Computed values

O vacancy beside 2 Al dopants that replace 2 Hf near the m-HfO2(001)/amorphous SiO2 interface, located in the monoclinic-phase HfO2, 0.7 Å off interface #1 by HISS (remark: one site in one model; involves a charge at which the stack's own anions bond to each other; the same calculation in HSE06 missed its lab check) → defect level (+2/0) measured from the valence band edge of monoclinic HfO2 1.82 eV
gaseous NbI5, name: niobium pentaiodide by CCSD(T)//ωB97X-D3(BJ) (remark: not checked against measurements; includes a large, rough spin-orbit shift) → IP_vert 8.51 eV
gaseous Ru(Me-amd)2(CO), name: carbonylbis(N,N'-dimethylacetamidinato)ruthenium by binary-encounter-Bethe (BEB) theory on G0W0 levels//ωB97X-D3(BJ) (remark: not checked against measurements) → total electron-impact ionization cross section at 50 eV 41.2 Å², total electron-impact ionization cross section at 70 eV 43.5 Å², total electron-impact ionization cross section at 100 eV 42.4 Å², total electron-impact ionization cross section at 200 eV 33.9 Å², total electron-impact ionization cross section at 500 eV 20.0 Å², total electron-impact ionization cross section at 1000 eV 12.2 Å²
beta-Ga2O3 [C2/m], P on O's site, on the O site with 4 Ga neighbours at a mean 2.01 Å, net spin 1 μB at charge +4 and 0 μB at charge +3 by HISS (remark: it has rearranged away from the named sites; one charge is never the lowest (negative U); the same atoms are lower as another defect; an unsure charge correction; this method missed its lab check) → ε(4+/3+) − Ev 2.13 eV, Ec − ε(4+/3+) 3.27 eV
amorphous TiO2 network, one triplet O2 molecule, one cell's bottleneck site, center-to-nearest-atom distance 1.75 Å in the unperturbed glass, closest contact pair O/O at 2.00 Å, evaluated at the saddle point by r2SCAN+rVV10 (remark: a learned potential made the glass; bonds of the glass change; the search can miss sites where the gas takes an electron or reacts; what the saddle joins is unconfirmed; the gas is partly an ion, which semilocal DFT favours; some of the gas's spin passes to the glass; a lower path may be missing; the top is approximate, as no saddle converged) → highest harmonic normal-mode frequency of the gas species with the glass network fixed 1320 cm^-1, rigid-host harmonic frequency ω of guest mode 2 (in descending order of frequency) 490 cm^-1, ω_harm of the guest (3rd highest mode, fixed host) 360 cm^-1, 4th largest harmonic wavenumber of the guest species with the host immobilized 270 cm^-1, 5th largest harmonic wavenumber of the guest species with the host immobilized 220 cm^-1
gaseous Ru(CO)2(tBu-dad), name: dicarbonyl(1,4-di-tert-butyl-1,4-diazabutadiene)ruthenium by binary-encounter-Bethe (BEB) theory on Hartree-Fock orbitals with an ωB97M-V threshold (remark: not checked against measurements; a ground state's spin is unsure) → total electron-impact ionization cross section at 8 eV 0.400 Å², total electron-impact ionization cross section at 10 eV 0.852 Å², total electron-impact ionization cross section at 12 eV 1.74 Å², total electron-impact ionization cross section at 15 eV 4.53 Å², total electron-impact ionization cross section at 20 eV 12.0 Å², total electron-impact ionization cross section at 30 eV 24.3 Å²
PtSSe (Se/Pt/S, bottom to top) atop monolayer HfS2, AbC BaC stacking, stacking order: bottom → top, anions: uppercase, in-plane lattices: strained to match by DFT-LDA (remark: not checked against measurements) → Ev vs. top-surface vacuum level -6.506 eV, vacuum-aligned CBM (top-side vacuum reference) -6.234 eV
diamond cubic elemental silicon [#227], Si interstitial adjacent to a substitutional B dopant (Si_i–B_Si), overall spin moment 1 μB when the defect charge is 0, 0 μB when it is -1 by DD-r2SCAN (remark: one charge is never the lowest (negative U); such values missed their lab check) → reorganisation energy λ for q = 0, starting at the q = -1 equilibrium geometry 0.25 eV, dimensionless Huang–Rhys coupling constant S for the defect relaxing in charge state 0 from its charge -1 geometry 11, effective vibrational quantum ħΩ at charge 0 along the generalized coordinate Q between charge states 0 and -1 22 meV, reorganisation energy λ for q = -1, starting at the q = 0 equilibrium geometry 0.22 eV, dimensionless Huang–Rhys coupling constant S for the defect relaxing in charge state -1 from its charge 0 geometry 10, effective vibrational quantum ħΩ at charge -1 along the generalized coordinate Q between charge states 0 and -1 21 meV
amorphous multicomponent oxide with In, Ga and Zn cations in a mole ratio of 2:1:1, O atom (neighbours Zn at 2.04 Å (which has 4 O), Zn at 2.10 Å (4 O), In at 2.15 Å (5 O), In at 2.16 Å (5 O); 3.14 Å from the defect) at an O vacancy with one H 2.0 Å away (charge 0; as H on metal; the missing O was bonded to 2 In and 2 Zn; the metals nearest to the vacant site are In at 2.1 Å, In at 2.2 Å, Zn at 2.2 Å, Zn at 2.4 Å and Zn at 3.4 Å) by HSE06 on r2SCAN geometries (remark: not checked against measurements; a learned potential made the glass; it may ionize in a larger cell; this form is never the stable one in HSE06) → isotropic component of the ¹⁷O hyperfine tensor -65.1 MHz, principal value of A(¹⁷O) with the smallest magnitude -56.9 MHz, oxygen-17 principal hyperfine parameter A of intermediate magnitude -57.2 MHz, principal ¹⁷O HFCC (largest in magnitude) -81.2 MHz
oxygen interstitial (O_i) in a-In-Ga-Zn-O with In:Ga:Zn = 3:2:1, site in which it sits as a peroxide ion with charge 0, the two O atoms having In neighbours at 2.28, 2.43, 2.49 Å and at 2.14, 2.20, 2.43 Å respectively by DD-PBE0 (remark: a learned potential made the glass; not checked against measurements, and a related check on crystals missed; one site in one model) → Ec − ε(0/2−) 1.72 eV, ε(0/2−) − Ev 1.52 eV
RuSi (ruthenium monosilicide) [#221], Ir-for-Ru substitution (Ir_Ru) by PBEsol on r2SCAN geometries (remark: not checked against measurements) → heat of solution of iridium (references: bulk Ir and bulk Ru) 0.50 eV
amorphous InGaZnO4 with a low mass density of 5.53 g cm⁻³, Ga atom (neighbours O at 1.84, 1.84 and 1.89 Å; H at 1.60 Å; nearest metal Ga at 3.07 Å; 1.6 Å from the defect) at an O vacancy holding one H (charge 0; as H on metal; the missing O was bonded to 1 In, 1 Ga and 1 Zn; nearest metals Ga at 1.7 Å, Zn at 2.2 Å, In at 2.3 Å, Ga at 2.8 Å and Ga at 3.3 Å) by HSE06 on r2SCAN geometries (remark: not checked against measurements; a learned potential made the glass; it may ionize in a larger cell; this method's Ga and In couplings were 30 to 70% too small in two measured radicals; the isotropic part lacks core polarization; this form is never the stable one in HSE06) → ⁶⁹Ga Fermi-contact hyperfine constant 289 MHz, principal hyperfine parameter Aii(⁶⁹Ga), smallest by absolute value 275 MHz, principal ⁶⁹Ga hyperfine coupling constant of intermediate magnitude 275 MHz, ⁶⁹Ga hyperfine tensor eigenvalue of greatest magnitude 315 MHz
hydroxylated monoclinic HfO2(-111), with 2.3 terminal OH and 2.3 bridging OH per nm², Ti atom (bonded to 4 O, and to O of the surface) of intact adsorbed Ti(OMe)4, coverage 0.76 per nm² by r2SCAN+rVV10 (remark: a bond of the surface opens) → minimum Ti–O bond length 1.79 angstrom, maximum bond distance r_max(Ti–O) 1.91 angstrom, Ti–O bond length to the surface 1.93 angstrom, height above the topmost non-hydrogen atom of the adsorbate-free surface 0.7 angstrom
single antimony adatom at a close-packed step of W(110) by GGA-PBEsol (remark: not checked against measurements) → adatom adsorption energy at the lower step edge, referenced to the isolated atom (negative if bound) -5.533 eV
α-aluminum(III) oxide, H interstitial defect adjacent to a Zn-for-Al substitution (H_i–Zn_Al), ground-state structure at each charge state q by DD-r2SCAN (remark: not checked against measurements) → relaxation volume at charge +1, Fermi level at the top of the valence band 8.7 Å³, relaxation volume in charge state +1 with the Fermi level at the conduction band minimum 16.7 Å³
SiO2 on Si0.5Ge0.5(001) strained to Si, Si dangling bond (backed by two Si and one Ge, a model of the Pb1 centre) near the interface, 1.0 Å into the Si0.5Ge0.5 from interface 1, total charge -1, reaction: Si-H + H in a bond of the channel → bare Si + H2 by r2SCAN meta-GGA (remark: one path at one site in one model; the bonds that change differ from those named; the products have a lower arrangement; the same calculation in HSE06 missed its lab check) → Ea,rev 1.00 eV, energy difference between final and initial states, E_f − Ei 0.14 eV
Be and Ge co-doped wurtzite AlN (25% and 25% of cation sites, respectively), cell relaxed to zero stress, single Al24Be12Ge12N48 SQS, all units switched together via the layered hexagonal phase by r2SCAN meta-GGA (remark: not checked against measurements) → activation barrier for ferroelectric switching 381.3 meV per formula unit, energy difference between the reversed and initial states at fixed dopant positions 6.2 meV per formula unit, half the switched polarization along c 143.4 μC/cm²
amorphous indium-zinc oxide (1:5 In:Zn), O atom (bonded to 1 In and 2 Zn at 1.91 to 2.02 Å), pristine, quenched model 6 by r2SCAN with semicore states (remark: such values missed their lab check; a learned potential made the glass) → nuclear quadrupole coupling constant C_Q of ¹⁷O 4.53 MHz
freestanding (110)-oriented film of rocksalt ZnO (Fm-3m, 10 cation layers thick), 3 adsorbed HF per face in a 2×2 cell (51 Å²) by one-shot HSE06 on r2SCAN+rVV10 orbitals and geometries (remark: not checked against measurements; sensitive to the arrangement of H; the k-mesh can miss a band edge) → VBM depth below the mean vacuum level of the two faces 7.05 eV, electron affinity averaged over both surfaces 3.96 eV, calculated Eg (counting any surface states) 3.09 eV
CH3CHCC* → CH3CCC* + H* on Co/Si-terminated CoSi2(110) by r2SCAN+rVV10//rev-vdW-DF2 (remark: the same calculation in rev-vdW-DF2 missed its lab check) → forward barrier Ea,fwd, referenced to the adsorbed reactant 0.61 eV
V_O near the interface of amorphous Al2O3 deposited on monolayer WSe2, d = 1.7 Å from interface 1 into a-Al2O3, local coordination 3 × Al by TASK (remark: one site in one model; not converged with the cell's size; a lower structure may be missing; the same calculation in HSE06 missed its lab check) → Et − EV (+2/0, ML WSe2) 0.26 eV
amorphous ZnSnO3, reaction Zn-O + H2 → Zn-H + H-O of one molecule with one Zn-O bond, at one 2.07 Å bond picked as typical, with the attacked Zn bonded to 4 O, and the leaving O to 3 Zn and 1 Sn at angles of 80°, 109° and 125° to the bond by r2SCAN on r2SCAN+rVV10 geometries (remark: barely checked against measurements; a learned potential made the glass; other bonds change too; probably about 0.2 eV too low, to judge by coupled cluster on molecules; the search is unsure in glasses with a metal; reducing the cations instead may be far more favourable; the energy may include a settling of the glass; a higher saddle may lie on the way) → TS energy (relative to the isolated molecule and bare glass) 1.89 eV
amorphous multicomponent oxide with In, Ga and Zn cations in a mole ratio of 2:3:1, Ga atom (bonded to 4 O; 3.64 Å from the defect) at interstitial H (charge +1; as a hydroxyl; nearest metals Ga at 2.5 Å, Ga at 2.6 Å, Ga at 2.6 Å, Zn at 2.7 Å and In at 2.8 Å) by r2SCAN meta-GGA (remark: such values missed their lab check; a learned potential made the glass) → ⁷¹Ga NMR quadrupolar coupling parameter C_Q 15.5 MHz, asymmetry parameter of the nuclear quadrupole interaction 0.83
gaseous NiFCl, name: chlorofluoronickel by G0W0@ωB97X-D3(BJ)//ωB97X-D3(BJ) (remark: not checked against measurements) → ionisation energy of occupied level 7, counted from the highest, degenerate levels grouped 14.2 eV, ionisation energy of occupied level 8, counted from the highest, degenerate levels grouped 14.4 eV, ionisation energy of occupied level 9, counted from the highest, degenerate levels grouped 15.1 eV, ionisation energy of occupied level 10, counted from the highest, degenerate levels grouped 16.5 eV, ionisation energy of occupied level 11, counted from the highest, degenerate levels grouped 16.8 eV, ionisation energy of occupied level 12, counted from the highest, degenerate levels grouped 17.1 eV
SnS-type SnTe monolayer, at +2% strain along the zigzag axis with the other axis held, in a form with no polar shift, on the polar form's lattice by GGA-PBEsol (remark: not checked against measurements; the gap closes, so it's sensitive to the k-mesh; it has no polar well) → total energy with respect to the polar structure 0.00 meV per 4-atom cell
amorphous gallium-zinc oxide (1:1 Ga:Zn), O atom (neighbours Ga at 1.82 Å (which has 4 O), Ga at 1.90 Å (3 O), Zn at 1.96 Å (4 O); 3.5 Å from the defect) at an O vacancy (charge 0; the missing O was bonded to 3 Ga; nearest metals Ga at 1.5 Å, Ga at 1.9 Å, Ga at 2.1 Å, Zn at 3.2 Å and Zn at 3.6 Å), broadened by 1 eV, energy scale aligned to the experimental peak of ZnO by r2SCAN with a full core hole (remark: not checked against measurements; a learned potential made the glass; includes a lasting rearrangement of the glass) → O K-edge peak absorption cross section (single peak) 1.21 Mb
Hf replacing Si near the interface of HfO2 on Si(001), 1.3 Å into the Si from interface 2, the lower (001) face of Si against HfO2, at a site bonded to 4 Si by TASK (remark: one site in one model; a metastable level in HSE06; includes a wider rearrangement of the stack) → -1/-2 CTL with respect to the VBM of Si 0.94 eV
Ru [P63/mmc], randomly placed Re atoms on Ru sites, 25.0 per 100 lattice sites by GGA-PBEsol → density 15.0 g/cm³, volume change relative to the perfect crystal with the same number of lattice sites (uncertainty at least 0.5 percentage points) 2.4 %
rock-salt magnesium monoxide, O-site vacancy adjacent to a Ga-for-Mg substitution (V_O–Ga_Mg), charge -1, atom: Mg with 5 O at 2.10 to 2.14 Å, 2.1 Å from the defect by r2SCAN ΔSCF (remark: such values missed their lab check, which had only other elements; the frozen core may make Mg's shifts 10 to 20% too large; less sure, as charge may have moved towards the hole) → ΔBE(Mg 2p) vs. defect-free bulk -1.23 eV, screening contribution to the Mg 2p binding-energy shift with respect to the pristine crystal -0.71 eV
amorphous WO3 network, reaction W-O + H2O → W-OH + H-O of one molecule with one W-O bond, at the saddle point for breaking a typical 1.94 Å bond between the W under attack (6 O neighbors) and the leaving O (2 W neighbors, bond angle 121°) by r2SCAN+rVV10 (remark: a learned potential made the glass; its cells are open ones, with large voids; the highest of 2 saddles; a higher saddle may lie on the way) → Bader charge on W at the site of attack 3.00 e, partial charge (Bader) on the leaving O -0.96 e, Bader charge on the O atom of the molecule -1.27 e, Bader charge q(H) of the transferred atom 0.69 e
unpassivated (110) face of rutile-structured SnO2, ordered monolayer of the phosphonic acid C11H26NO3P (R-PO(OH)2 → RPO3H* + H*, R = 11-aminoundecyl, H* on a surface anion), packing density 3.11 molecules/nm², 2 per supercell by optB88-vdW on rev-vdW-DF2 geometries (remark: this kind of calculation missed its lab check; sensitive to the slab's thickness; such changes were mostly too negative; a proton has passed between the heads, so the equation gives their average form) → coating-induced work function change Δφ from the vacuum level shift under flat-band conditions -1.36 eV
unpassivated (110) face of rutile-structured GeO2, ordered monolayer of the phosphonic acid C8H19O3P (R-PO(OH)2 → RPO3H* + H*, R = octyl, H* on a surface anion), packing density 4.2 molecules/nm², 3 per supercell by BEEF-vdW on rev-vdW-DF2 geometries (remark: not checked against measurements; sensitive to the slab's thickness; not every molecule is bonded to the surface; a proton has passed between the heads, so the equation gives their average form) → reaction energy per molecule relative to the uncoated surface and gas-phase molecules (negative = favorable) -2.30 eV